Computed values

SiHCl3* on bixbyite Y2O3(111) fluorinated with 3.1 bridging F per nm², intact molecule, surface coverage 0.52 nm^-2
functional: r²SCAN+rVV10
remark: at best metastable, as a reacted form is lower in r2SCAN+rVV10
total Bader charge summed over the adsorbate atoms, net of nuclear charge: -0.03 e
adsorbate-induced shift of the vacuum level: 0.45 eV

RuF5 adsorbed on Al-terminated RuAl(100) precovered with 11.2 F per nm², 1.07 nm² cell
functional: rev-vdW-DF2
remark: the surface itself rearranges; the layer rearranges into a higher form than its reference, and a lower one may exist
q_Bader(ads): -2.65 e
Δφ on adsorption: 0.44 eV
maximum harmonic vibrational wavenumber of the adsorbate: 600 cm⁻¹

SiH3SiH2(ads) on Cl-precovered Ir(111) with an Cl areal density of 7.8 × 10^14 cm⁻², 1.03 nm² surface supercell
functional: rev-vdW-DF2
remark: a bond is so stretched that an adsorbate may be little more than its pieces; the search may have missed a lower arrangement of the layer
q_Bader(ads): 2.19 e
Δφ on adsorption: -0.34 eV
maximum harmonic vibrational wavenumber of the adsorbate: 2203 cm⁻¹

HCOOH(ads) on Cl-precovered Mo(321) with an Cl areal density of 7.2 × 10^14 cm⁻², 1.11 nm² surface supercell
functional: rev-vdW-DF2
remark: the layer rearranges into a higher form than its reference, and a lower one may exist
q_Bader(ads): -0.95 e
Δφ on adsorption: -0.07 eV
maximum harmonic vibrational wavenumber of the adsorbate: 3232 cm⁻¹